DFT-LDA run on WReS2Te2 (space group P-6m2) (remark: doubtful: it includes the strain energy of another functional's geometry) finished: ΔHf = -0.38 eV/atom
revPBE run on alpha-gallium(III) oxide (space group R-3c) finished: calculated E_gap = 2.43 eV; vs experimental value: band gap = 5.1 eV (α, corundum)
MACE-MPA-0 (machine-learned potential) run on Ta3NbC4 (space group P2/m) finished: mean atomic volume = 11.3 Å3/atom
GGA-PBE run on InGaO3 (space group R32), +3% shear strain between [0001] and [1-100] finished: ⟨dNN⟩ = 2.041 Å, minimum distance from Ga to its nearest neighbors = 1.987 Å, longest Ga bond length in the first coordination shell = 2.137 Å
GGA-PBE run on ErTlSeTe (space group R3m) finished: avg. Fermi velocity vF = 0.826 10⁵ m/s, maximum local spin moment = 2.611 μB
PBE+D3(BJ) run on ε-indium monoselenide (space group P-6m2), (0001) plane strained biaxially by +3%, remaining dimensions unchanged finished: total energy per atom referenced to zero strain = 11.66 meV per atom, mean biaxial stress (tension positive) = 2.214 GPa
MACE-MPA-0+D3(BJ) (machine-learned potential) run on CaZn2P2 (space group P-3m1), (10-10) plane strained biaxially by +3%, remaining dimensions unchanged (remark: without LO-TO splitting) finished: ω_max(Γ) = 276 cm-1
SCAN run on Cs2CrCl4 (space group I4/mmm), +2% biaxial strain in the (001) plane finished: total magnetic moment per atom = 0.57 μB per atom